Computed values

DFT-PBEsol predicts that Ge substituting for Al (12-fold site) in La3Al11 (C2/m) (1 in 22) has a substitutional energy of 0.06 eV.
PET-OMAD-S (machine-learned potential) predicts that a Nb atom occupying a Hf lattice site in HfTa₄C₅ (R3̄m) (1 out of 4) has a substitutional energy of 1.00 eV.
LAK gives a Pb atom occupying a B lattice site (site 3 of 5) in GaB₅P₃As₃ (P3m1) (1 out of 15) (remark: doubtful: it includes the strain energy of another functional's geometry) a substitutional energy of 3.75 eV.
SevenNet-0+D3(BJ) (machine-learned potential) gives a P atom occupying a Se lattice site in WSeTe (P6₃mc) (1 out of 8) a substitutional energy of 0.53 eV.
DFT-PBE predicts that a F atom occupying a H lattice site in fluorite-type NbH₂ (1 out of 16) has a substitutional energy of -1.31 eV.
DFT-PBEsol gives Si substituting for Bi (site 1 of 2) in Bi2RuScO6 (R3) (1 in 6) a substitutional energy of -2.13 eV.
DFT (LDA) gives a Hg atom occupying a Cd lattice site in sphalerite-type CdTe (1 out of 16) a substitutional energy of 0.46 eV.
revPBE+D3(BJ) gives a Ge atom occupying an As lattice site (next to 2 Al and 2 Ga) in Ga₂AlAs₃ (Imm2) (1 out of 15) (remark: doubtful: it includes the strain energy of another functional's geometry) a substitutional energy of 1.47 eV.
PET-MAD-S 1.6 (machine-learned potential) gives a La atom occupying a Sr lattice site in SrGaGeH (P3m1) (1 out of 9) a substitutional energy of -0.44 eV.
PET-MAD-S 1.6 (machine-learned potential) gives an As atom occupying a P lattice site in zinc-blende GaP (F4̄3m) (1 out of 16) a substitutional energy of 0.22 eV.
DFT-PBEsol predicts that a Si atom occupying an As lattice site in Ag₃AsO₄ (P4̄3n) (1 out of 4) (remark: doubtful: it includes the strain energy of another functional's geometry) has a substitutional energy of -4.19 eV.
MACE-MPA-0+D3(BJ) (machine-learned potential) predicts that O substituting for N (site 2 of 2) in beta-Ge3N4 (P63/m) (1 in 16) has a substitutional energy of -1.71 eV.
DFT-PBE predicts that Tl substituting for Cd in chalcopyrite CdGeP2 (I-42d) (1 in 8) (remark: doubtful: it includes the strain energy of another functional's geometry) has a substitutional energy of 1.28 eV.
DFT-PBEsol predicts that a Co atom occupying a Zn lattice site in Zn₂C (Pnnm) (1 out of 16) has a substitutional energy of 0.30 eV.
PBE+D3(BJ) predicts that a Sb atom occupying a Te lattice site in Sn₂S₃Te (P3m1) (1 out of 4) has a substitutional energy of 0.43 eV.
PET-OMat-S+D3(BJ) (machine-learned potential) gives Si substituting for Sb in rhombohedral SbI3 (R-3) (under -0.5% of biaxial strain in the (0001) plane, 1 in 8) a substitutional energy of 0.93 eV.